DFT results

cubic silver in Fm3̄m, #225, sulfur replacing silver at the intrinsic stacking fault on the (111) plane, relative to the bulk site by PBEsol on rescaled r2SCAN geometries (VASP) (remark: not checked against measurements) => site energy at 1.2 Å from the fault center (hexagonal stacking) -0.079 eV, E_seg (cubic stacking, 3.6 Å from the fault midplane) -0.040 eV
gaseous GeMe3(SiH3), name: trimethyl(silyl)germane by CCSD(T)//ωB97X-D3(BJ) (remark: not checked against measurements) => vertical ionization energy 9.51 eV, IP_ad 8.57 eV
free pair of neutral phosphorus and copper atoms, lowest electronic state found, unrestricted calculation by scalar-relativistic r2SCAN => number of excess majority-spin electrons at a distance of 0.25 Å 0.00, number of excess majority-spin electrons at a distance of 0.35 Å 0.00, number of excess majority-spin electrons at a distance of 0.4 Å 0.00, number of excess majority-spin electrons at a distance of 0.45 Å 0.00, number of excess majority-spin electrons at a distance of 0.5 Å 0.00, number of excess majority-spin electrons at a distance of 0.7 Å 0.00
silanol-terminated SiO₂ (α-cristobalite, (101) face) with 4.9 single ≡Si–OH sites per nm², C atom (in C7H12HfNO2; bonded to H, 2 C and Hf; one of 5 alike) of the adsorbed product of the step O-Hf(C5H5)(NMe2)2* + H2O2 → O-Hf(C5H5)(NMe2)(OOH)* + HNMe2 (earlier: HfCp(NMe2)3 binds at O-H and loses NMe2 as HNMe2), coverage = 0.61/nm2 by r2SCAN+rVV10 (remark: the product may have lower forms) => length of the C–H bond 1.08 Å, d_min(C–C) 1.41 Å, longest C–C bond length 1.42 Å, length of the C–Hf bond 2.52 Å, Δz above the uppermost heavy atom of the adsorbate-free surface 2.0 Å
decomposition of adsorbed MoO(acac) to adsorbed Mo(acac) and an adsorbed O atom on Mo(111), acac: acetylacetonate by rev-vdW-DF2 (remark: this method puts whole depositions too far uphill) => reaction energy E_rxn, non-interacting separate adsorbates 0.26 eV
gas-phase dissociation HfCp(OH) → HfCp + OH by r2SCAN-D4//ωB97X-D3(BJ) (remark: not checked against measurements) => bond dissociation energy at 0 K 5.71 eV
low-density non-crystalline InGaZnO₄ (mass density 5.24 g/cm³), O atom (neighbours Ga at 1.83 Å (which has 4 O), Ga at 1.83 Å (4 O), Zn at 2.03 Å (4 O)), defect-free quenched configuration #4, spectral broadening 1 eV, measured ZnO peak used as the energy calibration standard by r2SCAN with a full core hole (remark: not checked against measurements; a learned potential made the glass) => X-ray absorption cross section at the single peak of the oxygen K edge 1.23 Mb
polar orthorhombic (Pca21) Hf0.5Zr0.5O2 with Sb on 6.25% of the cation sites and compensating vacancies on 1.56% of the O sites, stress-free, one quasi-random Hf15Zr15Sb2O63 cell, single domain, axis 1 the long one and 3 along the polarization as counted from fluorite by r2SCAN+rVV10 (remark: not checked against measurements) => e33 piezoelectric coefficient -1.31 C m⁻², e31 piezoelectric coefficient -1.57 C m⁻², e32 piezoelectric coefficient -1.48 C m⁻², e15 piezoelectric coefficient -0.28 C m⁻², e24 piezoelectric coefficient 0.65 C m⁻²